First-principles data

We ran PBEsol on a Cu substitutional on Ir in RuIrNi2Al4 in R-3m (substituted fraction x = 1/4) and found that its energy of substitution is 1.18 eV.

We ran PBEsol on Te substituting for Se (site 2 of 2) in Cd2Zn2SSe3 in Amm2 (1 in 12) and found that its energy of substitution is 0.61 eV.

When a Br substitutional on S (next to 2 Mo and 1 Ta) in Ta2NbMoS8 in Pmm2 (substituted fraction x = 1/16) is calculated with rVV10, the energy of substitution is -0.08 eV.

We ran PET-OMAD-S (machine-learned potential) on a Si substitutional on Ga (5-fold site) in La2ZnGa3Al4 in P-4m2 (substituted fraction x = 1/12) and found that its energy of substitution is 0.09 eV.

When an As substitutional on Ge in half-Heusler VCoGe (substituted fraction x = 1/8) is calculated with r2SCAN+rVV10, the energy of substitution is 0.06 eV.

When a Zn substitutional on Cd in rhombohedral CdSnO3 (substituted fraction x = 1/8) is calculated with PBEsol, the energy of substitution is -0.23 eV.

We ran r²SCAN on Lu substituting for Zr (7-fold site) in Zr5Te4 in I4/m (1 in 15) and found that its energy of substitution is -0.13 eV.

We ran r2SCAN+rVV10 on Hf substituting for Bi in Ca2BiSbO6 in R3 (1 in 4) (remark: doubtful: it includes the strain energy of another functional's geometry) and found that its energy of substitution is -5.21 eV.

We ran HSE06 on a S substitutional on C in cubic NbC (substituted fraction x = 1/27) (remark: doubtful) and found that its energy of substitution is 0.66 eV.

We ran HSE06 on a Li substitutional on Mg (next to 6 Mg and 8 Zn) in Mg5PtZn4 in P4/mmm (substituted fraction x = 1/20) and found that its energy of substitution is -0.23 eV.

We ran HSE06 on a P substitutional on S (next to 5 Pb and 1 Sr) in SrPb3S4 in Cmmm (substituted fraction x = 1/16) (remark: doubtful: it includes the strain energy of another functional's geometry) and found that its energy of substitution is 2.39 eV.

When a Ge substitutional on As in La2AsSe in Pmmn (substituted fraction x = 1/8) is calculated with BEEF-vdW (remark: doubtful: it includes the strain energy of another functional's geometry), the energy of substitution is 1.35 eV.

We ran N12 on Ir substituting for Ru in filled skutterudite LaRu4As12 in Im-3 (1 in 8) (remark: doubtful: it includes the strain energy of another functional's geometry) and found that its energy of substitution is -0.74 eV.

When an As substitutional on Se (site 1 of 5) in HfSSe in P1 (substituted fraction x = 1/10) is calculated with TM (remark: doubtful: it includes the strain energy of another functional's geometry), the energy of substitution is 2.18 eV.

We ran r²SCAN on As substituting for Ge (next to 4 Sn) in Sn5Ge7 in P3 (1 in 21) and found that its energy of substitution is 0.00 eV.

We ran PET-OMAD-S (machine-learned potential) on an In substitutional on Al in TiAuAl in I4mm (substituted fraction x = 1/9) and found that its energy of substitution is 0.77 eV.

When I substituting for Se (site 2 of 2) in Pb2SeTe in P2/m (1 in 6) is calculated with rVV10 (remark: doubtful: it includes the strain energy of another functional's geometry), the energy of substitution is -0.02 eV.

When a B substitutional on C (next to 6 Ti) in Ti3TaC2As2 in P3m1 (substituted fraction x = 1/8) is calculated with r²SCAN, the energy of substitution is 0.95 eV.

When a Tl substitutional on Al in Sr3Al2Ge4 in C2/m (substituted fraction x = 1/6) is calculated with MS0 (remark: doubtful: it includes the strain energy of another functional's geometry), the energy of substitution is 0.73 eV.

When an Al substitutional on Sn (site 5 of 5) in SiSn in Cm (substituted fraction x = 1/15) is calculated with PBEsol (remark: doubtful), the energy of substitution is 0.20 eV.

We ran HSE06 on a Fe substitutional on Sn in Au5Sn in R32 (substituted fraction x = 1/4) (remark: doubtful) and found that its energy of substitution is 0.21 eV.

We ran mBEEF on Zr substituting for Ti in TiWMn4 in F-43m (1 in 4) (remark: doubtful: it includes the strain energy of another functional's geometry) and found that its energy of substitution is 0.50 eV.

We ran HSE06 on an O substitutional on N (site 2 of 2) in Nb2CN in P-6m2 (substituted fraction x = 1/12) (remark: doubtful: it includes the strain energy of another functional's geometry) and found that its energy of substitution is -1.66 eV.

When a N substitutional on O in HHgOF in P212121 (substituted fraction x = 1/8) is calculated with MACE-MPA-0+D3(BJ) (machine-learned potential), the energy of substitution is 3.21 eV.